Calculated properties

At the SevenNet-0 (machine-learned potential) level, ordered ZnSnAsP0.5Sb0.5 (P1) shows an alloy formation enthalpy from the C2 parent compounds Zn2Sn2As3Sb and Zn2Sn2P3Sb of -3.515 meV atom⁻¹.